At the HSE06 ΔSCF on r2SCAN+rVV10 geometries level, an O atom (in a molecule with no bond to the surface; bonded to C; one of 2 alike) of intact adsorbed CoCp(CO)2 on hydroxylated alpha-phase Al2O3 (0001) with 15.3 × 10¹⁴ bridging OH groups per cm² (at a coverage of 0.73/nm²) (remark: its lab check passed, but had no case like this) shows a binding energy E_b of the oxygen 1s level with respect to the vacuum level of the surface without adsorbates (calibrated to one measured line) of 538.39 eV and a binding energy offset of the oxygen 1s photoemission peak from the substrate's own peak of 4.24 eV. According to r2SCAN ΔSCF on r2SCAN+rVV10 geometries, a surface O atom (bonded to 2 Hf; accepting an H bond from N; 0.8 Å below the adsorbate-free surface's top heavy atom) beside reacted HfCp(NMe2)3 (turned into C11H24HfN3 (with H from the slab, on Hf and O)) on monoclinic HfO2(001) hydroxylated to 7.6 bridged OH groups/nm² (at a coverage of 0.95/nm²) (remark: its lab check passed, but had no case like this; other products may be lower) has a binding energy E_b of the oxygen 1s level with respect to the vacuum level of the surface without adsorbates (calibrated to one measured line) of 534.45 eV, a binding energy offset of the oxygen 1s photoemission peak from the substrate's own peak of -0.85 eV, an O 1s CLS in the initial-state approximation, relative to the substrate peak of -0.81 eV and a final-state relaxation term in BE(O 1s) − BE(substrate O 1s) of -0.04 eV. At the HSE06 ΔSCF on r2SCAN+rVV10 geometries level, a surface O atom (bonded to H and Si, and to Nb of the adsorbate; level with the adsorbate-free surface's top heavy atom) beside the adsorbed product of the step O-H* + O-NbF4* → (O)2NbF3* + HF (earlier: NbF5 monomer binds at O-H and loses F as HF) on amorphous SiO2 with 4.1 OH per nm² (coverage 0.69 per nm²) (remark: its lab check passed, but had no case like this; one small patch, and a learned potential made the glass; the surface is metastable, as it has a lower form; the product may have lower forms) shows a binding energy E_b of the oxygen 1s level with respect to the vacuum level of the surface without adsorbates (calibrated to one measured line) of 540.07 eV and a binding energy offset of the oxygen 1s photoemission peak from the substrate's own peak of 1.90 eV.